DFT results

crystal & system & method & remark & result \\
\hline
α-quartz SiO2(0001) with 9.7 F per nm² & recoil ejection of SiF2 from the surface, SiF$_2$ given 17.83 eV along the outward surface normal as one unit, bound by 2 Si-O bonds, Si 1.29 Å beneath the top atom, 1.44 nm² cell, T = 0 K, one MD run, leaving fragment counted as the kicked atoms and any ligands that stayed on them, without those that detached & r²SCAN molecular dynamics & may be off, as the trajectory didn't conserve energy well & restoring (binding) force on the ejecting fragment at 7.5 fs 8.28 eV/Å; restoring (binding) force on the ejecting fragment at 16.46 fs 9.39 eV/Å; restoring (binding) force on the ejecting fragment at 26.15 fs 9.30 eV/Å; restoring (binding) force on the ejecting fragment at 42.21 fs 6.28 eV/Å; restoring (binding) force on the ejecting fragment at 79.44 fs -1.04 eV/Å; restoring (binding) force on the ejecting fragment at 157.06 fs -1.02 eV/Å \\
initially bare amorphous InGaZnO4, then modified (O replaced by 2 F: 7.7 per nm²) & recoil ejection of In from the surface, kick along the outward normal to the In atom, which has 2 In-O and 4 In-F bonds to the surface and lies 1.78 Å below the highest atom, 1.16 nm² cell at 0 K, one trajectory after a recoil of 8.822 eV, the departing fragment being the kicked atoms with any ligands that hung on them, less any that have broken away & r²SCAN molecular dynamics & may be off, as the trajectory didn't conserve energy well; a learned potential made the glass & restoring (binding) force on the ejecting fragment at 226.31 fs -3.54 eV/Å; restoring (binding) force on the ejecting fragment at 271.31 fs -1.33 eV/Å \\
monoclinic HfO$_2$($\bar{1}$11), OH-terminated with 2.3 terminal and 2.3 bridging groups per nm², where F substitutes for OH at 3.1 per nm² & recoil ejection of HfF from the surface, outward-normal kick to the whole HfF group incl. shared ligands, 6 Hf-O and 1 F-Hf bonds to the surface, Hf 2.01 Å below the highest atom, 1.31 nm² cell, 0 K, one trajectory, 20.18 eV recoil, departing fragment = kicked atoms plus ligands that stayed on them, minus any that broke away & r²SCAN molecular dynamics & may be off, as the trajectory didn't conserve energy well & restoring (binding) force on the ejecting fragment at 11.8 fs 7.46 eV/Å; restoring (binding) force on the ejecting fragment at 25.3 fs 7.66 eV/Å; restoring (binding) force on the ejecting fragment at 38.8 fs 5.93 eV/Å; restoring (binding) force on the ejecting fragment at 56.8 fs 5.12 eV/Å; restoring (binding) force on the ejecting fragment at 75.95 fs 5.24 eV/Å; restoring (binding) force on the ejecting fragment at 101.45 fs 4.09 eV/Å \\
clean Al(111) surface after addition of 10.9 H/nm² & recoil ejection of AlH from the surface, kick along the outward normal to the group AlH as a whole, which has 3 Al-Al and 3 Al-H bonds to the surface and whose Al lies 1.58 Å below the highest atom, 0.83 nm² cell at 0 K, one trajectory after a recoil of 4.123 eV, the departing fragment being the kicked atoms with any ligands that hung on them, less any that have broken away & r²SCAN molecular dynamics & the fragment may still share charge with the slab where its flight was stopped & restoring (binding) force on the ejecting fragment at 9.92 fs 2.03 eV/Å; restoring (binding) force on the ejecting fragment at 21.53 fs 2.92 eV/Å; restoring (binding) force on the ejecting fragment at 36.63 fs -0.21 eV/Å; restoring (binding) force on the ejecting fragment at 52.77 fs -0.03 eV/Å; restoring (binding) force on the ejecting fragment at 69.83 fs 1.98 eV/Å; restoring (binding) force on the ejecting fragment at 94.53 fs 0.31 eV/Å \\